Computed values

KNbTe2 (P21/m), (001) surface by r2SCAN+rVV10 → surface energy 0.47 J/m2
RbCaAgSnO4 (P21/m), (001) surface by r²SCAN → surface energy 0.59 J/m2
AgNbO2F2 (Cmmm), (111) surface by r²SCAN (remark: perhaps lowered by a distortion) → surface energy 0.41 J/m2
D03-ordered Fe<sub>3</sub>Co(331) slab by r²SCAN → surface energy 2.78 J/m2
Ta<sub>5</sub>Ge<sub>3</sub>(101) slab (I4/mcm, #140) by r²SCAN → surface energy 1.91 J/m2
BaSO4 (Pnma), (210) surface by PBEsol → surface energy 0.33 J/m2
ZrNbNi<sub>6</sub>(010) slab (Pmm2, #25), non-spin-polarized by PBEsol → surface energy 2.58 J/m2
SD-Li<sub>2</sub>PO<sub>2</sub>N(100) slab by r²SCAN → surface energy 0.58 J/m2
Cd3(BO3)2 (Pnnm), (101) surface by r²SCAN → surface energy 0.65 J/m2
Rb8WMo8Sb6TeO48 (C2), (11-1) surface by r²SCAN → surface energy 0.57 J/m2
NbTe<sub>2</sub>I<sub>2</sub>(22-1) slab (C2/m, #12) by r2SCAN+rVV10 (remark: perhaps lowered by a distortion) → surface energy 0.21 J/m2
KHg<sub>2</sub>InS<sub>4</sub>(011) slab (I222, #23) by r²SCAN → surface energy 0.21 J/m2
BaPd (Cmcm), (010) surface by r²SCAN → surface energy 0.33 J/m2
Na3Y7Ge2S8 (P1), (1-20) surface by r²SCAN → surface energy 0.58 J/m2
Ba<sub>6</sub>Ti<sub>4</sub>Nb<sub>4</sub>O<sub>19</sub>(100) slab (Amm2, #38) by r²SCAN → surface energy 0.45 J/m2
ScBC(0001) slab (P6<sub>3</sub>/mmc, #194) by r²SCAN → surface energy 2.35 J/m2
Ba<sub>15</sub>GdMnSc<sub>15</sub>O<sub>40</sub>(10-1) slab (P1, #1) by r²SCAN (remark: may be polar) → surface energy 1.02 J/m2
GaF3 (R-3c), (11-26) surface by r2SCAN+rVV10 → surface energy 1.04 J/m2
hexagonal YSi<sub>2</sub>(10-11) slab by LDA → surface energy 0.78 J/m2
Sr<sub>15</sub>GeO<sub>16</sub>(12-32) slab (R3m, #160) by r²SCAN (remark: may be polar) → surface energy 0.76 J/m2
Ba<sub>2</sub>AlNbO<sub>6</sub>(11-23) slab (P6<sub>3</sub>/mmc, #194) by r²SCAN → surface energy 1.24 J/m2
Ir<sub>3</sub>PdSi<sub>2</sub>(001) slab (P-4m2, #115) by r²SCAN → surface energy 2.13 J/m2
Ca13Pb2Ti15Tc2O48 (P1), (11-1) surface by r²SCAN → surface energy 1.10 J/m2
La<sub>6</sub>Cu<sub>7</sub>Sb<sub>8</sub>(3-1-21) slab (R3, #146) by r²SCAN → surface energy 0.88 J/m2